First-principles data

NaCdGe [Imm2] was studied in r²SCAN, where its hyperbolic bandwidth equals 0.00 eV and its average imaginary part of the interband relative permittivity (800–2500 nm) equals 14.

Within r²SCAN, Sc₂Ag₄Zn₃ [No. 69] is found to have a hyperbolic bandwidth of 0.00 eV and an average imaginary part of the interband relative permittivity (800–2500 nm) of 38.

Mg₆RhIn₂ [No. 189] was studied in r²SCAN, where its hyperbolic bandwidth equals 0.00 eV and its average imaginary part of the interband relative permittivity (800–2500 nm) equals 50.

Within r²SCAN, Sr₄RhZn₃ [No. 25] is found to have a hyperbolic bandwidth of 0.00 eV and an average imaginary part of the interband relative permittivity (800–2500 nm) of 30.

MgIr₂Si₂ [No. 129] was studied in r²SCAN, where its hyperbolic bandwidth equals 0.00 eV and its average imaginary part of the interband relative permittivity (800–2500 nm) equals 28.

Within r²SCAN, ordered LaGa₂.₅Al₀.₅ [No. 38] is found to have a hyperbolic bandwidth of 0.00 eV and an average imaginary part of the interband relative permittivity (800–2500 nm) of 40.

Within r²SCAN, Cu₅GaSi [No. 63] is found to have a hyperbolic bandwidth of 0.00 eV and an average imaginary part of the interband relative permittivity (800–2500 nm) of 43.

Within r²SCAN, Zr4RhIr2 [R-3m] is found to have a hyperbolic bandwidth of 0.00 eV and an average imaginary part of the interband relative permittivity (800–2500 nm) of 25.

Within r²SCAN, YSc₂HfRh₄ [No. 166] is found to have a hyperbolic bandwidth of 0.00 eV and an average imaginary part of the interband relative permittivity (800–2500 nm) of 26.

ordered Mg₀.₅Zn₁.₅Ir [No. 65] was studied in r²SCAN, where its hyperbolic bandwidth equals 0.00 eV and its average imaginary part of the interband relative permittivity (800–2500 nm) equals 22.

ZrRhGa [No. 194] was studied in r²SCAN, where its hyperbolic bandwidth equals 0.00 eV and its average imaginary part of the interband relative permittivity (800–2500 nm) equals 40.

Within r²SCAN, HfBeB [P-6m2] is found to have a hyperbolic bandwidth of 0.00 eV and an average imaginary part of the interband relative permittivity (800–2500 nm) of 14.

Within r²SCAN, V2CSe [P63/mmc] is found to have a hyperbolic bandwidth of 0.00 eV and an average imaginary part of the interband relative permittivity (800–2500 nm) of 48.

Ca₆CuZn₅ [No. 65] was studied in r²SCAN, where its hyperbolic bandwidth equals 0.00 eV and its average imaginary part of the interband relative permittivity (800–2500 nm) equals 13.

Within r²SCAN, Sr₂Rh₃PtGe₄ [No. 115] is found to have a hyperbolic bandwidth of 0.00 eV and an average imaginary part of the interband relative permittivity (800–2500 nm) of 43.

Pd₃PtSb₂ [No. 36] was studied in r²SCAN, where its hyperbolic bandwidth equals 0.00 eV and its average imaginary part of the interband relative permittivity (800–2500 nm) equals 43.

La3PdPt2Pb3 [P-62m] was studied in r²SCAN, where its hyperbolic bandwidth equals 0.00 eV and its average imaginary part of the interband relative permittivity (800–2500 nm) equals 36.

Ag₂AuZn₅ [No. 139] was studied in r²SCAN, where its hyperbolic bandwidth equals 0.00 eV and its average imaginary part of the interband relative permittivity (800–2500 nm) equals 14.

FeCo3 [P4/mmm] was studied in r²SCAN, where its hyperbolic bandwidth equals 0.00 eV and its average imaginary part of the interband relative permittivity (800–2500 nm) equals 30.

C14 SrMg₂ was studied in r²SCAN, where its hyperbolic bandwidth equals 0.00 eV and its average imaginary part of the interband relative permittivity (800–2500 nm) equals 42.

Within r2SCAN+rVV10, KTh₂Se₆ [No. 71] is found to have a hyperbolic bandwidth of 1.62 eV and an average imaginary part of the interband relative permittivity (800–2500 nm) of 0.06.

ScCuIn [No. 51] was studied in r²SCAN, where its hyperbolic bandwidth equals 0.13 eV and its average imaginary part of the interband relative permittivity (800–2500 nm) equals 39.

Within r²SCAN, AgGa₆Al₁₂ [No. 148] is found to have a hyperbolic bandwidth of 0.00 eV and an average imaginary part of the interband relative permittivity (800–2500 nm) of 134.

Within r²SCAN, LaPt4CuGa2 [R-3m] is found to have a hyperbolic bandwidth of 0.00 eV and an average imaginary part of the interband relative permittivity (800–2500 nm) of 40.

BaPd₂Ge [No. 59] was studied in r²SCAN, where its hyperbolic bandwidth equals 0.35 eV and its average imaginary part of the interband relative permittivity (800–2500 nm) equals 22.

Within r²SCAN, La₂Pd₃Ga₄Sn [No. 115] is found to have a hyperbolic bandwidth of 0.00 eV and an average imaginary part of the interband relative permittivity (800–2500 nm) of 34.

Within r²SCAN, In8Se [I4/mmm] is found to have a hyperbolic bandwidth of 0.00 eV and an average imaginary part of the interband relative permittivity (800–2500 nm) of 84.

Zr3Nb [Cmcm] was studied in r²SCAN, where its hyperbolic bandwidth equals 0.00 eV and its average imaginary part of the interband relative permittivity (800–2500 nm) equals 61.

Au₂GaBi [No. 166] was studied in r²SCAN, where its hyperbolic bandwidth equals 0.00 eV and its average imaginary part of the interband relative permittivity (800–2500 nm) equals 53.

Within r²SCAN, Ba₄PdAg₃ [No. 25] is found to have a hyperbolic bandwidth of 0.00 eV and an average imaginary part of the interband relative permittivity (800–2500 nm) of 18.

Within r²SCAN, TaNb2C2 [R-3m] is found to have a hyperbolic bandwidth of 0.00 eV and an average imaginary part of the interband relative permittivity (800–2500 nm) of 36.

Sc₃CuAl₃Sn₂ [No. 189] was studied in r²SCAN, where its hyperbolic bandwidth equals 0.00 eV and its average imaginary part of the interband relative permittivity (800–2500 nm) equals 23.